First-principles data

SrF2(111) covered by RbYS2(0001)
functional: r2SCAN+rVV10
work of separation: 0.209 J/m²
shortest distance across: 3.01 Å
interface dipole: -0.403 eV

ScTe(10-11) covered by Na(110)
functional: r2SCAN+rVV10
work of separation: 0.805 J/m²
shortest distance across: 3.08 Å
contact potential: -1.10 eV